Simulation summary

crystal & symmetry & system & functional & remark & result & observed \\
\hline
PbFe$_2$HfO$_6$ & R32 & - & RPBE & - & DOS within ~0.2 eV of E$_F$ 0.469 states/eV per atom; spin polarisation near the Fermi level -73.18 %; maximum site-projected spin moment 2.658 μ_B & - \\
TiPtAl2 & Fm-3m & - & EAM (force field) & - & atomic volume 16.6 Å3/atom & - \\
PbMg$_2$N$_2$ & P$\bar{3}$m1 & in the unit cell of CaMg$_2$N$_2$ & HSE06 & doubtful: the step to a band edge, which was taken from another method's bands, may not hold here & calculated band gap 0.56 eV & - \\
Mo2PtAg & Pmm2 & -2.4% uniaxial strain along [010] & revPBE & - & DOS within ~0.2 eV of E$_F$ 0.548 states/eV per atom & - \\
high-temperature clinoenstatite (magnesium metasilicate) & C2/c & +2% [010] uniaxial strain, lateral dimensions fixed & PET-OMAD-S (machine-learned potential) & - & strain energy per atom 2.042 meV/atom; σ (uniaxial, tension positive) 2.933 GPa & - \\
rutile tin(IV) oxide & P4$_2$/mnm & -1.2% (110) biaxial strain & PBEsol & - & calculated E$_g$^dir 1.240 eV & unstrained SnO2 (rutile, P42/mnm): band gap = 3.5 eV \\
MgGe$_2$HfO$_5$ & P3m1 & - & r2SCAN+rVV10 & - & direction-averaged hole mass m$_h$ (harmonic mean) 4.286 m₀ & - \\
GeSi$_7$ & I$\bar{4}$2m & -1.5% biaxial strain parallel to (001), zero out-of-plane strain & SevenNet-0 (machine-learned potential) & - & strain energy per atom 6.197 meV/atom; half-trace of the in-plane stress tensor (compression negative) -3.269 GPa & - \\
KHg$_4$As$_3$ & P4/mmm & - & PBEsol & - & DOS within ~0.2 eV of E$_F$ 0.273 states/eV per atom & - \\
Fe$_5$Ni$_3$ & Cmmm & +1.2% (100) biaxial strain & LDA & doubtful & unit cell dimension a 4.787 Å; b-axis lattice constant 14.13 Å; unit-cell edge length c 2.433 Å; ρ 9.188 g/cm3; average nearest-neighbour interatomic distance 2.381 Å; minimum first-shell distance around Fe 2.368 Å & - \\
Y$_2$ScAlO$_6$ & P4/mmm & - & SevenNet-l3i5 (machine-learned potential) & without LO-TO splitting & highest optical phonon frequency at Γ 792 1/cm & - \\
In2GaSb3 & P3m1 & - & PET-OMat-S+D3(BJ) (machine-learned potential) & - & wavenumber of the lowest-lying optical phonon at the Brillouin zone centre (negative if imaginary) 25.85 1/cm & - \\
W$_3$MoSe$_6$Te$_2$ & Pmm2 & - & PET-OMat-S+D3(BJ) (machine-learned potential) & - & wavenumber of the lowest-lying optical phonon at the Brillouin zone centre (negative if imaginary) 22.24 1/cm & - \\
Na$_2$H$_8$AsPO$_{10}$ & Pm & pressure: 6 GPa & HSE06@PBE & - & calculated E$_g$^dir 6.825 eV & - \\
EuSnNAs & P3m1 & - & PBE & - & unit cell dimension a 3.691 Å; unit-cell edge length c 7.749 Å; ρ 6.532 g/cm3; average nearest-neighbour interatomic distance 2.370 Å & - \\
rhombohedral KNbO3 & R3m & -1% uniaxial strain along [11-20] & CHGNet 0.3.0 (machine-learned potential) & - & strain energy per atom 0.470 meV/atom; σ (uniaxial, tension positive) -1.050 GPa & - \\
GeSi$_3$ & C2/m & -1.5% strain applied along the [100] axis & Tersoff (force field) & - & atomic volume 20.5 Å3/atom & - \\
SiGe & R$\bar{3}$m & - & GFN1-xTB (tight binding) & - & atomic volume 23.0 Å3/atom & - \\
La2ZnTiO6 & Fm-3m & - & PBE & doubtful: it includes the strain energy of another functional's geometry & formation enthalpy -2.86 eV atom⁻¹ & - \\
GaAlN2 & P3m1 & +4.5% biaxial strain in the (0001) plane & PBEsol & - & calculated E$_g$^dir 2.159 eV & - \\
AuAg$_2$Pd$_2$ & Aea2 & - & PET-OMAD-S (machine-learned potential) & without LO-TO splitting & highest optical phonon frequency at Γ 246 1/cm & - \\
RhCo$_4$Ag & P$\bar{6}$ & +4.5% biaxial strain parallel to (10$\bar{1}$0), zero out-of-plane strain & RPBE & - & net magnetization 1.38 μ_B/atom & - \\
TiNb2TaC4 & P2/m & -0.8% biaxial strain in the (010) plane & PBE & - & DOS within ~0.2 eV of E$_F$ 0.352 states/eV per atom; strain energy per atom 3.000 meV/atom; half-trace of the in-plane stress tensor (compression negative) -5.182 GPa & - \\
CdBeSeTe & Pmm2 & - & PBE0 & - & calculated E$_g$^dir 2.428 eV & - \\